Computed values

DFT (PBEsol) gives a (110)-oriented surface of monoclinic rubidium cadmium zinc oxide (Rb$_{2}$CdZn$_{2}$O$_{4}$) (C2/m) (6.5 Å thick film) (remark: doubtful: the reference from which the result counts may be unsound) an E$_{surf}$ of 0.49 J/m2.

SevenNet-0 (machine-learned potential) predicts that a (100)-oriented surface of tetragonal Ta$_{4}$FeCo intermetallic (I422) (6.0 Å thick film) has an E$_{surf}$ of 2.90 J/m2.

r2SCAN+D3(BJ)-ATM+SOC gives the (11-20) surface of CaHg2 (P6/mmm) (12.2 Å film) an E$_{surf}$ of 1.03 J/m2.

r2SCAN+rVV10 gives a (010)-oriented surface of monoclinic Ga$_{3}$AlSeTe$_{5}$ (Cm) (4.1 Å thick film) an E$_{surf}$ of 0.36 J/m2.

SevenNet-l3i5 (machine-learned potential) predicts that a (110)-oriented surface of orthorhombic CaBiO$_{2}$I (Cmcm) (15.7 Å thick film) has an E$_{surf}$ of 0.54 J/m2.

DFT (PBEsol) gives a (110)-oriented surface of tetragonal Ta$_{8}$Ir intermetallic (I4/mmm) (13.7 Å thick film) an E$_{surf}$ of 2.90 J/m2.

r2SCAN+rVV10 gives a (010)-oriented surface of monoclinic NiCu$_{2}$Al$_{2}$ intermetallic (Cm) (7.1 Å thick film) an E$_{surf}$ of 2.13 J/m2.

r2SCAN+SOC predicts that a (100)-oriented surface of tetragonal Pt$_{5}$Au$_{4}$ intermetallic (I4/mmm) (8.5 Å thick film) has an E$_{surf}$ of 1.76 J/m2.

optPBE-vdW predicts that a (110)-oriented surface of cubic HfRhCuAl intermetallic (F$\bar{4}$3m) (8.8 Å thick film) (remark: doubtful: it includes the strain energy of another functional's geometry) has an E$_{surf}$ of 1.69 J/m2.

r2SCAN+SOC predicts that a (10$\bar{1}$0)-oriented surface of hexagonal HfNiGa intermetallic (P$\bar{6}$2m) (17.6 Å thick film) (remark: doubtful: it includes the strain energy of another functional's geometry) has an E$_{surf}$ of 2.39 J/m2.

DFT-LDA predicts that a (10$\bar{1}$0)-oriented surface of hexagonal La$_{3}$Pt$_{2}$NiIn$_{3}$ intermetallic (P$\bar{6}$2m) (6.6 Å thick film) (remark: doubtful: it includes the strain energy of another functional's geometry) has an E$_{surf}$ of 1.29 J/m2.

DFT (r2SCAN) predicts that a (110)-oriented surface of tetragonal Mg$_{5}$Pd intermetallic (P4/mmm) (9.1 Å thick film) has an E$_{surf}$ of 0.89 J/m2.

optB86b-vdW+SOC gives a (100)-oriented surface of tetragonal PtPd$_{3}$Ni$_{4}$ intermetallic (I4/mmm) (3.8 Å thick film) (remark: doubtful: it includes the strain energy of another functional's geometry) an E$_{surf}$ of 2.16 J/m2.

r2SCAN+D3(BJ)-ATM gives a (10$\bar{1}$0)-oriented surface of trigonal Ru$_{3}$CuAl$_{2}$ intermetallic (P$\bar{3}$m1) (10.9 Å thick film) (remark: doubtful: it includes the strain energy of another functional's geometry) an E$_{surf}$ of 2.70 J/m2.

MACE-MPA-0 (machine-learned potential) predicts that a (110)-oriented surface of tetragonal HfPt$_{2}$Au intermetallic (P4/mmm) (7.3 Å thick film) has an E$_{surf}$ of 1.14 J/m2.

DFT (r2SCAN) predicts that a (110)-oriented surface of tetragonal RuCoCu$_{2}$ intermetallic (P4/mmm) (7.1 Å thick film) (remark: doubtful) has an E$_{surf}$ of 2.01 J/m2.

HSE12s predicts that a (110)-oriented surface of tetragonal zirconium titanium niobium nitride (Zr$_{2}$TiNb$_{2}$N$_{5}$) (I4mm) (8.8 Å thick film) (remark: doubtful: it includes the strain energy of another functional's geometry) has an E$_{surf}$ of 1.31 J/m2.

DFT (r2SCAN) predicts that the (110) surface of YScPd2 (Fm-3m) (4.8 Å film) has an E$_{surf}$ of 1.06 J/m2.

SG4 predicts that the (100) surface of Ti3MoIr2 (Cmmm) (8.7 Å film) (remark: doubtful: it includes the strain energy of another functional's geometry) has an E$_{surf}$ of 2.78 J/m2.

MS0 predicts that a (110)-oriented surface of cubic TiVMoPt intermetallic (F$\bar{4}$3m) (4.3 Å thick film) (remark: doubtful: it includes the strain energy of another functional's geometry) has an E$_{surf}$ of 2.46 J/m2.

DFT (PBEsol) gives a (0001)-oriented surface of hexagonal CrIr$_{3}$ intermetallic (P6$_{3}$/mmc) (8.5 Å thick film) an E$_{surf}$ of 2.89 J/m2.

DFT (PBEsol) gives the (100) surface of Ba2Cu2O3 (C2/m) (19.4 Å film) an E$_{surf}$ of 0.52 J/m2.

DFT (PBEsol) predicts that the (10-10) surface of V3Cr3Ge2 (R32) (3.8 Å film) has an E$_{surf}$ of 2.65 J/m2.

rev-vdW-DF2 gives a (010)-oriented surface of monoclinic osmium bismuth selenide (OsBiSe) (P2$_{1}$/c) (16.0 Å thick film) (remark: doubtful: it includes the strain energy of another functional's geometry) an E$_{surf}$ of 1.10 J/m2.

HISS predicts that a (010)-oriented surface of monoclinic Pb$_{4}$O$_{2}$SBr$_{2}$ (C2/m) (4.1 Å thick film) (remark: doubtful: it includes the strain energy of another functional's geometry) has an E$_{surf}$ of 0.24 J/m2.

DFT (PBEsol) gives a (11$\bar{2}$0)-oriented surface of hexagonal Ca$_{3}$SeC$_{3}$ (P$\bar{6}$m2) (8.1 Å thick film) an E$_{surf}$ of 0.79 J/m2.

hybrid DFT (HSE06) gives the (0001) surface of Cr2Mn (P-3m1) (12.2 Å film) (remark: doubtful: it includes the strain energy of another functional's geometry) an E$_{surf}$ of 3.55 J/m2.

hybrid DFT (HSE06) gives a (001)-oriented surface of orthorhombic calcium magnesium sulfide (Ca$_{2}$MgS$_{3}$) (Immm) (11.6 Å thick film) an E$_{surf}$ of 0.92 J/m2.

r2SCAN+SOC predicts that the (11-20) surface of CdAlSbS (R3m) (4.3 Å film) (remark: doubtful: it includes the strain energy of another functional's geometry) has an E$_{surf}$ of 0.41 J/m2.

PBEsol+D3(BJ) gives a (100)-oriented surface of tetragonal Cu$_{4}$Zn$_{4}$Al intermetallic (I4/mmm) (7.8 Å thick film) (remark: doubtful: it includes the strain energy of another functional's geometry) an E$_{surf}$ of 2.31 J/m2.

vdW-DF-cx gives a (11$\bar{2}$0)-oriented surface of rhombohedral Pb$_{3}$Sn$_{2}$Se$_{2}$Te$_{3}$ (R3m) (8.8 Å thick film) (remark: doubtful: it includes the strain energy of another functional's geometry) an E$_{surf}$ of 0.47 J/m2.

DFT (PBEsol) predicts that the (100) surface of Pb2HfRuO6 (I4/m) (8.5 Å film) has an E$_{surf}$ of 1.24 J/m2.